Simulation summary

- C (Fd-3m, cubic), under a constant hydrostatic pressure of 4 GPa, in tension along [111], other stresses relaxed, stress and strain counted from the hydrostatic state: PBEsol true tensile stress (at 13.4% tensile strain) 93.0 GPa, true tensile stress (at 15% tensile strain) 91.2 GPa
- MoSi2 (I4/mmm), C11b structure, in tension along [100], other stresses relaxed: RPBE (remark: past the first instability in r2SCAN) true tensile stress (at 15% tensile strain) 34.2 GPa, true tensile stress (at 16.2% tensile strain) 33.9 GPa, true tensile stress (at 17.5% tensile strain) 32.1 GPa